Simulation summary

Al₅Ge (Cmmm, orthorhombic), neutral Al_Ge, germanium-rich, 36 atoms/cell / r²SCAN / formation energy: -0.77 eV